Simulation summary

According to RPBE//r²SCAN+rVV10, the etch step (*O)3Si(OH) + HF(g) + NH3(g) → (*O)2SiF(OH) + *OH + NH3(g) (HF breaking the Si-O back bond, with NH3 as the proton's relay) on amorphous SiO2 with 1.4 free OH per nm² (at the Si that starts bonded to O at 1.62, O at 1.63, O at 1.65 and O at 1.66 Å, whose 1.66 Å bond breaks, 1.45 nm² cell) (remark: not checked against measurements; one patch of a glass that a learned potential made; one site of one small amorphous model; the surface is metastable, as it has a lower form) has an energy of co-adsorption of both molecules prior to reaction (exothermic negative) of -0.78 eV and an energy of reaction from infinitely separated reactants to surface-bound products prior to desorption of -1.65 eV.